Computed values

With r2SCAN, we obtain for rhombohedral AlBN2 (space group R3m) (+3% (0001) biaxial strain, out-of-plane dimension fixed) an E_strained − E_unstrained of 26.24 meV per atom and a half-trace of the in-plane stress tensor (compression negative) of 16.48 GPa. With GFN1-xTB (tight binding), we obtain for W3S8O (space group Cmmm) (at 2 GPa) (remark: without LO-TO splitting) a highest phonon wavenumber at q = 0 (without LO–TO splitting) of 618 cm⁻¹. Calculations on orthorhombic ordered TaGe0.25Si1.75 (space group Pmm2) with PBEsol (remark: without LO-TO splitting) yield a highest phonon wavenumber at q = 0 (without LO–TO splitting) of 348 cm⁻¹. Calculations on tetragonal Sc2ZrIn (space group P4/mmm) with PBEsol yield an elastic stiffness constant C13 of 66.86 GPa, an elastic stiffness constant C33 of 96.45 GPa, an elastic stiffness constant C44 of 75.12 GPa, a VRH Poisson's ratio of 0.257, a polycrystalline longitudinal elastic wave velocity v_l of 4.969 km s⁻¹ and a polycrystalline transverse sound velocity of 2.841 km s⁻¹.